Computed values

| Compound | Case | Functional | Remark | PKa at 25 °C |
|---|---|---|---|---|
| the aqueous equilibrium [La(OH)3(H2O)4] ⇌ [La(OH)4(H2O)]⁻ + 2 H2O + H⁺ | - | r2SCAN-D4/SMD//B3LYP-D4 with no outer waters and a literature proton hydration energy | the same calculation in ωB97M-V/SMD missed its lab check; the method's mean absolute error on like measurements is 4.0 log units | 12.8 |
| the aqueous equilibrium [Pt(OH)3(H2O)]⁻ ⇌ [Pt(OH)4]²⁻ + H⁺ | - | LC-ωPBE-D3(BJ)/SMD//B3LYP-D4 with no outer waters and a literature proton hydration energy | the same calculation in ωB97M-V/SMD missed its lab check; the method's mean absolute error on like measurements is 4.1 log units | 13.3 |
| the aqueous equilibrium [Cr(HO2)(H2O)5]²⁺ ⇌ [Cr(HO2)(OH)(H2O)4]⁺ + H⁺ | ligand, in any protonation state: peroxide | LC-ωPBE-D3(BJ)/SMD//B3LYP-D4 with no outer waters and a literature proton hydration energy | the same calculation in ωB97M-V/SMD missed its lab check; the method's mean absolute error on like measurements is 4.1 log units | 2.1 |
| aqueous equilibrium C6H21N4³⁺ ⇌ C6H20N4²⁺ + H⁺ | ligand, in any protonation state: triethylenetetramine | PBE0-D3(BJ)/SMD//B3LYP-D4 with no outer waters and a literature proton hydration energy | the same calculation in ωB97M-V/SMD missed its lab check; the method's mean absolute error on like measurements is 3.8 log units | 5.3 |
| the aqueous equilibrium [Ta(O2)2(OH)2(H2O)]⁻ ⇌ [Ta(O2)2(OH)3]²⁻ + H⁺ | ligand, in any protonation state: peroxide | r2SCAN-D4/SMD//B3LYP-D4 with 12 explicit outer waters | the same calculation in ωB97M-V/SMD missed its lab check; the method's mean absolute error on like measurements is 2.6 log units | 7.0 |
| loss of H⁺ and H2O from [Hf(OH)3(H2O)4]⁺ to give [Hf(OH)4(H2O)2] in water | - | PBE0-D3(BJ)/SMD//B3LYP-D4 with no outer waters and a literature proton hydration energy | the same calculation in ωB97M-V/SMD missed its lab check; the method's mean absolute error on like measurements is 4.1 log units | 1.3 |
| acid ionization [RuF3(H2O)3](aq) ⇌ H⁺(aq) + [RuF3(OH)(H2O)2]⁻(aq) | - | r2SCAN-D4/SMD//B3LYP-D4 with 12 explicit outer waters | the same calculation in ωB97M-V/SMD missed its lab check; the method's mean absolute error on like measurements is 2.6 log units | 4.6 |
| dissociation of aqueous [Ge(H2O)4]²⁺ into [Ge(OH)(H2O)3]⁺ and H⁺ | - | LC-ωPBE-D3(BJ)/SMD//B3LYP-D4 with no outer waters and a literature proton hydration energy | the same calculation in ωB97M-V/SMD missed its lab check; the method's mean absolute error on like measurements is 4.1 log units | -7.5 |